First-principles data

r2SCAN gives an O atom (bonded to 3 In and 1 Zn at 2.09 to 2.16 Å) in low-density non-crystalline InGaZnO₄ (mass density 5.53 g/cm³) (pristine structure from quench run 3) (remark: such values missed their lab check; a learned potential made the glass) a ¹⁷O quadrupolar coupling constant C_Q of -2.88 MHz and an electric-field-gradient (EFG) asymmetry η of 0.39.